First-principles data

We ran r²SCAN and HSE06 on Gd5Lu3O12 [I212121] and found that its maximum thickness-shear-mode (TSM) coupling coefficient k² is 0.0 %, its highest transverse thin-film piezoelectric coefficient e31,f is 0.03 C/m2 and its largest energy harvesting figure of merit e31,f²/ε is 0.01 GPa. We ran r²SCAN+rVV10 and r²SCAN on LaGaSe2 [Pm] and found that its maximum thickness-shear-mode (TSM) coupling coefficient k² is 3.3 %, its highest transverse thin-film piezoelectric coefficient e31,f is 0.77 C/m2 and its largest energy harvesting figure of merit e31,f²/ε is 3.7 GPa. We ran r²SCAN and HSE06 on La3BeCrS7 [P63] and found that its maximum thickness-shear-mode (TSM) coupling coefficient k² is 6.9 %, its highest transverse thin-film piezoelectric coefficient e31,f is 0.63 C/m2 and its largest energy harvesting figure of merit e31,f²/ε is 2.7 GPa. We ran DFT (r2SCAN) on MgZrPd2Sb2 [I-42d] and found that its maximum thickness-shear-mode (TSM) coupling coefficient k² is 0.6 %, its highest transverse thin-film piezoelectric coefficient e31,f is 0.28 C/m2 and its largest energy harvesting figure of merit e31,f²/ε is 0.39 GPa. We ran DFT (r2SCAN) on MgTi2O5 [Cmc21] and found that its maximum thickness-shear-mode (TSM) coupling coefficient k² is 1.5 %, its highest transverse thin-film piezoelectric coefficient e31,f is 1.15 C/m2 and its largest energy harvesting figure of merit e31,f²/ε is 2.6 GPa. We ran DFT (r2SCAN) on Li2ZnGe [F-43m] and found that its maximum thickness-shear-mode (TSM) coupling coefficient k² is 4.1 %, its highest transverse thin-film piezoelectric coefficient e31,f is 0.91 C/m2 and its largest energy harvesting figure of merit e31,f²/ε is 2.9 GPa. We ran r²SCAN+rVV10 and r²SCAN on Bi2Te3 [R3m] and found that its maximum thickness-shear-mode (TSM) coupling coefficient k² is 0.9 %, its highest transverse thin-film piezoelectric coefficient e31,f is 0.18 C/m2 and its largest energy harvesting figure of merit e31,f²/ε is 0.11 GPa. When Ag2MgGeS4 [I-4] is calculated with DFT (r2SCAN), the maximum thickness-shear-mode (TSM) coupling coefficient k² is 8.9 %, the highest transverse thin-film piezoelectric coefficient e31,f is 0.43 C/m2 and the largest energy harvesting figure of merit e31,f²/ε is 2.5 GPa. We ran DFT (r2SCAN) on SrCaB5O9Cl·H2O [P1] and found that its maximum thickness-shear-mode (TSM) coupling coefficient k² is 11.6 %, its highest transverse thin-film piezoelectric coefficient e31,f is 1.88 C/m2 and its largest energy harvesting figure of merit e31,f²/ε is 23.7 GPa. When ZrSnSe4 [Imm2] is calculated with r²SCAN+rVV10 and r²SCAN, the maximum thickness-shear-mode (TSM) coupling coefficient k² is 7.1 %, the highest transverse thin-film piezoelectric coefficient e31,f is 0.39 C/m2 and the largest energy harvesting figure of merit e31,f²/ε is 1.7 GPa. We ran r²SCAN+U and HSE06 on Ca2Mn2Si4O11(OH)4·2H2O [C2] and found that its maximum thickness-shear-mode (TSM) coupling coefficient k² is 0.7 %, its highest transverse thin-film piezoelectric coefficient e31,f is 0.21 C/m2 and its largest energy harvesting figure of merit e31,f²/ε is 0.75 GPa. We ran DFT (r2SCAN) on CaZnSiO4·H2O [Cc] and found that its maximum thickness-shear-mode (TSM) coupling coefficient k² is 1.8 %, its highest transverse thin-film piezoelectric coefficient e31,f is 0.27 C/m2 and its largest energy harvesting figure of merit e31,f²/ε is 1.1 GPa.